Computed values

* MnPd2As (space group Fm-3m): r2SCAN formation energy from the elements -0.4 eV/atom
* Mg2RhAu (space group Fm-3m): r2SCAN minimum magnesium–gold bond distance d_min 2.74 angstrom, minimum magnesium–rhodium bond distance d_min 2.74 angstrom
* tetragonal CeAgNSe (space group P4/nmm, no. 129): r²SCAN shifted to the HSE06 gap refractive index extrapolated to infinite wavelength 3.27, electronic part of the relative permittivity (ε_el) 10.7, n at 589 nm 4.28, Δn(λ → ∞) 0.017, Δn at 589 nm 0.340, direct-transition absorption onset at α = 1 × 10⁴ cm⁻¹ 1.65 eV
* monoclinic ordered La4Sb1.5As1.5 (space group C2, no. 5): r²SCAN+rVV10 N(E_F) including spin-orbit coupling 0.96 per eV per atom